First-principles data

| crystal | symmetry | system | theory | result |
|---|---|---|---|---|
| Na4GaCl5 | C2/m | - | DFT-HSE06 | shortest distance from Cl to its first shell of neighbours 2.805 Å; longest distance from Cl to its first shell of neighbours 2.997 Å |
| TiSi₂O₆ | C2, monoclinic | +3.6% uniaxial strain parallel to [010] | DFT-r2SCAN | hole mass (harmonic mean over directions) 2.789 m_e |
| Pd2In3 | P-3m1 | +2.4% biaxial strain in the (0001) plane | DFT-PBEsol | reflectance at 589 nm 60.19 %; refractive index at 589 nm 2.903; extinction coefficient at 589 nm 3.733; refractive index at 193 nm 1.143; extinction coefficient at 193 nm 1.984 |
| CoSi4O10 | P4/ncc | - | vdW-DF2 | magnetic moment 0.2 μB per atom |
| Ge₄Sb₂Se₇ | R3̄m, rhombohedral | - | r2SCAN+rVV10 | formation energy -0.2 eV per atom |
| CsGeO6I | P312 | - | DFT-r2SCAN | electron effective mass 0.61 electron masses |
| Bi₂S₂ICl | P3m1, trigonal | - | r2SCAN-L | theoretical band gap 1.1 eV |
| Fe₅Co₃NiPd | Cm, monoclinic | +0.75% uniaxial strain parallel to [010] | EAM (force field) | volume 12 Å³ per atom |
| Ni₅LiP | P4/mmm, tetragonal | - | LDA+SOC | magnetic moment 0.0 μB per atom |
| ScPt₅As | P4/mmm, tetragonal | - | DFT-HSE06 | bulk modulus 213 GPa |
| Zr₃Pt₂NiSi₃ | Imm2, orthorhombic | - | DFT-PBEsol | hole mass (harmonic mean over directions) 1.151 m_e |
| titanium tritelluride | P2₁/m, monoclinic | - | DFT-HSE06 | density of states within about 0.2 eV of the Fermi level 0.230 states/eV per atom |